First-principles data

| formula | space group | theory | result |
|---|---|---|---|
| Sr2CoH5 | P4/nmm | r2SCAN | theoretical density 3.88 g/cm^3; energy above the lowest-energy combination of other phases 37 meV per atom; cohesive energy (E_coh) 3.03 eV/atom |
| MnCoAs | P4/nmm | r2SCAN | theoretical density 7.57 g/cm^3; energy above the lowest-energy combination of other phases -34 meV per atom; cohesive energy (E_coh) 3.94 eV/atom; total DOS at the Fermi energy 0.47 per eV per atom |